LAK on r2SCAN geometries gives an O atom (bonded to 1 Ga and 3 Zn at 1.89 to 2.10 Å) in amorphous InGaZnO4 (cooled at 270 K/ps) (defect-free, quenched sample 8) (remark: such values missed their lab check; a learned potential made the glass) a NQCC C_Q for ¹⁷O of -1.48 MHz.